Calculated properties

Crystal	System	Method	Remark	Result
Sr (single atom) / free-standing pristine 1L 1T-HfS2	transition state for permeation through the layer	r²SCAN+rVV10	-	distance from the sheet's mid-plane 0.07 Å; Bader charge of Sr 1.34 e; Hirshfeld moment of Sr 0.00 μB; net spin moment 0.0 μB; shortest Sr-S distance 2.76 Å; shortest Sr-Hf distance 2.88 Å
one O atom on free-standing graphene with a divacancy whose 4 rim atoms each carry one H	at a site where it displaces an atom of the sheet	r²SCAN+rVV10	bonds of the sheet break open	distance from the sheet's mid-plane 1.38 Å; lateral distance from the defect's centre 1.10 Å; shortest distance from the guest O to the sheet's H 0.97 Å; shortest distance from the guest O to the sheet's C 1.36 Å
free-standing defect-free H-phase MoS2 monolayer with one Pt adatom, at 6% biaxial tensile strain	transition state for permeation through the layer	r²SCAN+rVV10	-	distance from the sheet's mid-plane 1.21 Å; Bader charge of Pt -0.13 e; Hirshfeld moment of Pt 0.05 μB; net spin moment 2 μB; shortest Pt-S distance 2.27 Å; shortest Pt-Mo distance 2.50 Å
Zn single atom on defective free-standing 1H-MoTe2 monolayer with one missing Mo atom	at the lowest-energy site	r²SCAN+rVV10	-	distance from the sheet's mid-plane 0.00 Å; Bader charge of Zn 0.57 e; Hirshfeld moment of Zn 0.06 μB; net spin moment 4 μB; shortest Zn-Te distance 2.74 Å
one In atom on free-standing monolayer h-BN with a single B vacancy, at 6% biaxial tension	as adsorbed	r²SCAN+rVV10	this method missed its lab check	distance from the sheet's mid-plane 0.27 Å
single carbon atom on a pristine suspended single-layer 1H-MoS2 membrane	where the atom lands	r²SCAN+rVV10	-	distance from the sheet's mid-plane 1.51 Å; Bader charge of C -0.57 e; magnetic moment in the PAW sphere of C 0.01 μB; shortest distance from the guest C to the sheet's S 1.79 Å; shortest distance from the guest C to the sheet's Mo 2.07 Å; largest displacement of an atom of the sheet 0.60 Å
one Re atom on a free-standing 1H-WSe2 sheet missing one complete WSe_6 trigonal prism	as adsorbed	r²SCAN+rVV10	this method missed its lab check	distance from the sheet's mid-plane 0.00 Å
free-standing defect-free H-phase WSe2 monolayer with one Ta adatom, at 2% biaxial tensile strain	as adsorbed	r²SCAN+rVV10	this method missed its lab check	distance from the sheet's mid-plane 3.16 Å
one Sc atom on free-standing monolayer 1T-PtSe2 with two Se vacancies, one in each face and as close as they can be	where it lands	r²SCAN+rVV10	this method missed its lab check	distance from the sheet's mid-plane 1.25 Å
Y adatom on a free-standing 1H-MoSe2 monolayer with two neighbouring V_Se2 column vacancies, top and bottom Se missing in each	transition state for permeation through the layer	r²SCAN+rVV10	the highest hop lies on one face, not in the crossing	distance from the sheet's mid-plane 2.44 Å; Bader charge of Y 1.58 e; Hirshfeld moment of Y 0.10 μB; net spin moment 1 μB; shortest Y-Se distance 2.67 Å; shortest Y-Mo distance 2.77 Å
one Si atom on free-standing graphene with a six-atom hole (one ring) whose 6 rim atoms each carry one F	at a site where it displaces an atom of the sheet	r²SCAN+rVV10	bonds of the sheet break open	distance from the sheet's mid-plane 0.01 Å; lateral distance from the defect's centre 1.35 Å; shortest distance from the guest Si to the sheet's F 1.60 Å; shortest distance from the guest Si to the sheet's C 1.84 Å
single Mn atom on S-deficient freestanding monolayer 1T-SnS2, with a closest pair of S atoms removed from the top and bottom surfaces	at the lowest-energy site	r²SCAN+rVV10	a lower state that displaces an atom of the sheet isn't counted	distance from the sheet's mid-plane 2.48 Å; shortest Mn-Sn distance 2.81 Å